Calculated properties

ordered Mg0.8Cd0.2Te (space group No. 160)
functional: HSE06
calculated E_g (direct): 2.555 eV

LaBrI2 (space group Cmcm), +1.5% biaxial strain in the (010) plane
functional: B3PW91
calculated E_g (direct): 3.935 eV

In2TeS4 (space group No. 12), -1.5% (001) biaxial strain
functional: LMBJ
calculated E_g (direct): 1.815 eV

SrCsCO3F (space group No. 187), +1.5% equibiaxial strain in (11-20), other strain components zero
functional: HSE06
calculated E_g (direct): 5.951 eV